Simulation summary

tetragonal NbSiBi [P4/nmm] was studied in hybrid DFT (HSE06) (remark: without LO-TO splitting), where its highest-frequency Γ mode without LO–TO splitting equals 377 cm-1. Within WC+SOC, NaCl-type ScSe is found to have an electronic density of states near the Fermi level (within about 0.2 eV) of 0.632 states/eV per atom and an average electron speed at the Fermi level of 6.365 10⁵ m/s. monoclinic TlHfS2Cl [P2_1/m] (+3% uniaxial strain along [010]) was studied in GW (G₀W₀@HSE06), where its calculated bandgap energy equals 2.70 eV. Within PET-OMat-S (machine-learned potential), orthorhombic Sc6Ni2PdZn3 [Cmmm] is found to have a formation energy per atom of -0.51 eV/atom. Within r²SCAN+D3(BJ), tetragonal Cu2Bi2O2SSe [P4mm] (+1.2% uniaxial strain along [001]) is found to have a mean atomic volume of 16.5 Å3/atom. Ga6P2AsSb3 [P3m1] (+1.2% uniaxial strain along [0001]) was studied in LC-ωPBE, where its calculated Eg^dir equals 4.408 eV. Within DFT (r2SCAN), orthorhombic K3RbCl4F4 [Amm2] is found to have a mean atomic volume of 22.6 Å3/atom. Within rMS-RPBEl, Ti2In [P63/mmc] is found to have a mean atomic volume of 18.6 Å3/atom. Within SCAN, AlB2-type YB2 [P6/mmm] is found to have an electronic density of states near the Fermi level (within about 0.4 eV) of 0.295 states/eV per atom. Within DFT (PBEsol), monoclinic Cd3Zn2SeS3Te [Cm] is found to have a me* of 0.09 m_e. rhombohedral Sc2GaAl2N5 [R-3m] was studied in PET-MAD-S 1.6 (machine-learned potential), where its formation energy per atom equals -1.47 eV/atom. tetragonal Sn2NbTe2 [I4/mmm] was studied in HSE06+D3(BJ), where its formation energy per atom equals -0.11 eV/atom. rhombohedral LiAlO2 [R-3m] was studied in hybrid DFT (HSE06), where its D_calc equals 2.832 g/cm^3, its mean nearest-neighbour distance equals 1.790 Å, its lattice constant a equals 2.861 Å, its c-axis lattice parameter equals 16.36 Å and its avg. distance from Li to its 2 NNs equals 1.747 Å. In the lab, LiAlO2 (phase not stated) shows a density of 2.554 g/cm³. monoclinic Ba2Sr3CaO6 [C2/m] was studied in vdW-DF-cx (remark: doubtful: it includes the strain energy of another functional's geometry), where its enthalpy of mixing ΔH_mix from the P4/mmm end members SrCaO2 and BaSrO2 equals 0.208 meV/atom. Within rev-vdW-DF2, trigonal WTiSe3Te [P3m1] (-4.5% biaxial strain in the (0001) plane) is found to have an electronic density of states near the Fermi level (within about 0.4 eV) of 0.430 states/eV per atom, a strain energy Es of 44.97 meV/atom and an average of the two in-plane principal stresses (tension taken as positive) of -7.314 GPa. orthorhombic BeCd2S2Se [Imm2] was studied in DFT (r2SCAN), where its mh* (harmonic average over directions) equals 0.398 m_e.